HSE predicts that Be on Ga's site in wurtzite GaN (P63mc) (charge 0, spin 1/2, about C3v symmetry, nucleus: Ga with 4 N at 1.95 to 1.97 Å, 5.13 Å from the atom with the most spin, mean of 3 alike) (remark: the isotropic part lacks core polarization) has a smallest-magnitude principal value of the ⁶⁹Ga hyperfine tensor of -0.02 MHz, an intermediate-magnitude principal value of the ⁶⁹Ga hyperfine tensor of -4.11 MHz and a gallium-69 hyperfine parameter along the principal axis of strongest coupling of -4.21 MHz.
HSE gives a S substitutional on O (S_O) in beta-gallium(III) oxide (charge +3, spin 1/2, on the O site with 3 Ga at a mean 1.91 Å, about C1 symmetry, nucleus: Ga with 3 O at 1.78 to 1.81 Å and 1 S at 2.36 Å, 2.36 Å from the atom with the most spin) (remark: this charge is never the stable one; the isotropic part lacks core polarization) a smallest-magnitude principal value of the ⁶⁹Ga hyperfine tensor of -25.1 MHz, an intermediate-magnitude principal value of the ⁶⁹Ga hyperfine tensor of -25.6 MHz and a gallium-69 hyperfine parameter along the principal axis of strongest coupling of -27.6 MHz.